monoclinic LaTlInAsSe4 in #10 was studied in PBEsol, where its DOS within ~0.2 eV of EF equals 0.102 states/eV per atom.
Mo2WCo3AlGe2 in Pm was studied in HISS, where its DOS within ~0.2 eV of EF equals 0.496 states/eV per atom.
Within rVV10, hexagonal RhRu6Pt in #187 is found to have a DOS within ~0.2 eV of EF of 1.009 states/eV per atom.
Within PBEsol, cubic CsGa6 in #221 is found to have a DOS within ~0.2 eV of EF of 0.414 states/eV per atom, a polycrystalline shear modulus in the Voigt-Reuss-Hill approximation of 9.70 GPa, a Hill-averaged Young's modulus of 26.59 GPa, a stiffness matrix element C11 of 73.77 GPa, a stiffness matrix element C12 of 14.65 GPa and a stiffness matrix element C44 of 3.53 GPa.
tetragonal Cu2SiSe4 in #121 ((110)-plane biaxial strain: +2.4%, cell clamped out of plane) was studied in HSE06, where its DOS within ~0.2 eV of EF equals 0.676 states/eV per atom.
trigonal MoW2Se3Te3 in #156 was studied in WC, where its DOS within ~0.2 eV of EF equals 0.371 states/eV per atom.
orthorhombic CoPd2 in #71 (+2.25% (001) biaxial strain) was studied in MS-B86bl, where its DOS within ~0.2 eV of EF equals 0.569 states/eV per atom, its Fermi velocity averaged over the Fermi surface equals 5.191 10⁵ m/s, its degree of spin polarisation around EF equals -48.79 % and its highest spin moment of any atom equals 2.200 μB.
HfCu6Sb in P4/mmm was studied in N12, where its DOS within ~0.2 eV of EF equals 0.320 states/eV per atom.
Within HSE06, cubic InTe in #225 (under uniaxial strain of +2.4% in the [111] direction) is found to have a DOS within ~0.2 eV of EF of 0.441 states/eV per atom and a Fermi velocity averaged over the Fermi surface of 10.35 10⁵ m/s.
tetragonal Re3FePdNi3 in #99 (in the Co3FePdNi3 lattice) was studied in HSE06, where its DOS within ~0.2 eV of EF equals 0.570 states/eV per atom, its degree of spin polarisation around EF equals -17.42 % and its highest spin moment of any atom equals 3.341 μB.
cubic MnPtCoAl in #216 was studied in HSE12s, where its DOS within ~0.2 eV of EF equals 0.348 states/eV per atom, its degree of spin polarisation around EF equals -27.35 %, its polycrystalline shear modulus in the Voigt-Reuss-Hill approximation equals 64.89 GPa, its Hill-averaged Young's modulus equals 165.7 GPa, its stiffness matrix element C11 equals 176.3 GPa and its stiffness matrix element C12 equals 97.74 GPa.
Within MS0, hexagonal Sr2NiCuP2 in #187 is found to have a DOS within ~0.2 eV of EF of 0.308 states/eV per atom.
rhombohedral Co5Cu3 in #166 (+1.5% (0001) biaxial strain) was studied in BEEF-vdW, where its DOS within ~0.2 eV of EF equals 1.091 states/eV per atom, its degree of spin polarisation around EF equals -74.26 % and its highest spin moment of any atom equals 1.660 μB.
Within mBEEF, orthorhombic Ni2CuAl in #59 is found to have a DOS within ~0.2 eV of EF of 0.404 states/eV per atom.
orthorhombic HgSnSeTe in #38 was studied in rVV10, where its DOS within ~0.2 eV of EF equals 0.428 states/eV per atom and its Fermi velocity averaged over the Fermi surface equals 8.541 10⁵ m/s.
orthorhombic Mg2ZnAl in #38 was studied in r2SCAN+D4, where its DOS within ~0.2 eV of EF equals 0.352 states/eV per atom and its Fermi velocity averaged over the Fermi surface equals 9.580 10⁵ m/s.